First-principles data

hydroxylated wurtzite ZnO(0001) with 5.6×10¹⁴ cm⁻² bridging OH groups, reaction O-H* + O-Zn(OH)* → (O)2Zn* + H2O (condensation; following O-H* + ZnMe2 → O-ZnMe* + CH4 and then O-ZnMe* + H2O → O-Zn(OH)* + CH4; the grafted Zn is bonded to one O and one OH of the surface), slab model with a 1.08 nm² lateral cell | transition-state theory on ωB97M-V//r²SCAN+rVV10 (remark: not checked against measurements; may be largely strain; the polar slab has an unscreened field; the products lie above the transition state) | log10 of the rate constant in s⁻¹ at 100 °C: -5.5 | log10 of the rate constant in s⁻¹ at 200 °C: -1.7 | log10 of the rate constant in s⁻¹ at 300 °C: 0.7 | log10 of the rate constant in s⁻¹ at 400 °C: 2.4
cubic diamond (carbon), C_i center, total spin moment of 1 μB in the +1 charge state and 0 μB in the 0 charge state | DD-r²SCAN (remark: a lower electronic state was found; the spin is unsure; may be a broken-symmetry spin state; such values missed their lab check) | vertical emission energy for radiative capture of an electron by the defect in charge state +1: 4.36 eV | E_abs for electron photoemission to the conduction band from q = 0 (vertical): 4.77 eV | classical (Franck-Condon) emission energy for radiative hole capture at charge 0: 0.82 eV | Franck-Condon photoionization energy for hole release from charge +1: 1.23 eV
a-GaZnO (Ga:Zn = 1:2), O atom (bonded to 4 Zn; 2.95 Å from the defect) at interstitial H (charge -1; as H on metal; nearest metals Zn at 1.7 Å, Zn at 1.8 Å, Zn at 1.9 Å, Zn at 2.6 Å and Zn at 3.3 Å) | LAK on r²SCAN geometries (remark: such values missed their lab check; a learned potential made the glass; usually not the lowest form at this charge) | ¹⁷O quadrupole coupling constant (C_Q): 1.95 MHz
N2 adsorbate on Ru(0001) with an existing adlayer of 1.9 C5H4Me per nm², slab area 1.59 × 10⁻¹⁴ cm² per cell | r²SCAN+rVV10//rev-vdW-DF2 (remark: the same calculation in rev-vdW-DF2 missed its lab check on clean surfaces; the clean surface's cell may differ in width) | change in adsorbate binding energy from the clean surface (positive = weakened, negative = strengthened): -0.08 eV
O_i close to the Si(001)–HfO2 boundary, 8.0 Å into the Si from interface 2, the lower (001) face of Si against HfO2, bonded to 2 Si at charge 0, Fermi level at the VBM of Si, against O2 molecules | HISS (remark: one site in one model; not converged with the cell's size; not checked against measurements) | ΔHf (q = 0): -3.01 eV
interstitial H near the interface of SiO2 on relaxed Si0.25Ge0.75(001), z = 5.7 Å into a-SiO2 (z = 0 at interface 2), nearest bonded atoms 1 O at q = +1 and 1 Si at q = -1 | hybrid DFT (HSE06) (remark: one site in one model; one charge is only metastable; its depth differs with its charge; this method missed its lab check) | ε(0/-1) − E_VBM, Si0.25Ge0.75: -0.48 eV | energy from the 0/-1 defect transition level up to the Si0.25Ge0.75 CBM: 1.31 eV | E(0/-1) − EV, with EV of amorphous SiO2: 3.91 eV | (0/-1) charge transition level below the CBM of amorphous SiO2: 3.56 eV
solid Tb(thd)3(C7H10N2) (C7H10N2 has SMILES CN(C)c1ccncc1), molecular lattice, space group P21, primitive-cell Z = 2 | PBE0-D4//rev-vdW-DF2 (remark: the same calculation in rev-vdW-DF2 missed its lab check on differences between like compounds) | energy of sublimation in the static-lattice approximation: 174.7 kJ mol⁻¹ | Δ_subH at 298 K (approximated by static Δ_subE − 2RT): 169.8 kJ mol⁻¹ | D4 contribution to ΔE_sub (static): 224.2 kJ mol⁻¹
normal-density amorphous SiO2 generated by bond switching, reaction Si-O + HCl → Si-Cl + H-O of one molecule with one Si-O bond, scission of a representative 1.62 Å bond, with 4 O around the attacked silicon and 2 Si subtending 127° at the leaving oxygen | rev-vdW-DF2 on r²SCAN+rVV10 geometries (remark: the same calculation in r2SCAN+rVV10 missed its lab check on reaction energies; the glass is a bond-switching model) | energy of the product minus that of the free molecule plus the empty glass: 1.09 eV